barium tungstate-II, (100) facet, terminated by O over O, O, O and Ba2W2, from the bulk band edges
functional: DFT (r2SCAN)
ionisation energy: 7.18 eV

orthorhombic GaBi3S6 (No. 36), S-on-Bi antisite defect (S_Bi), site 8b at 0.19 0.4 0.07, in the growth that favours it most
functional: r2SCAN+rVV10 with HSE06 band edges
remark: further charges may be stable
defect formation energy at mid-gap: 0.84 eV

tetragonal CrLaAsO (No. 129), (110) facet, terminated by O (out of CrO) over LaAs
functional: DFT (r2SCAN)
WF: 6.26 eV

2H-tin disulfide, Sn-site Ga (Ga_Sn), in the growth that favours it most
functional: r2SCAN+rVV10 with HSE06 band edges
formation energy at the VBM for charge state +1: 1.08 eV
formation energy at the VBM for charge state 0: 1.42 eV
formation energy at the VBM for charge state -1: 2.21 eV